Computed values

r2SCAN on r2SCAN+rVV10 geometries run on bare Ge(100), with buckled dimers (p(2×2)), surface Ge atom (bonded to 3 Ge, and to Cl of the adsorbate; 0.6 Å below the adsorbate-free surface's top heavy atom) beside intact adsorbed BCl3, coverage 0.78 per nm² (remark: partly dissociated, with a bond stretched by over 18%; at best metastable, as a reacted form is lower) finished: Bader charge on Ge in the ground state = 0.26 e, Q_Bader of Ge (final state, incl. core-hole charge) = 0.03 e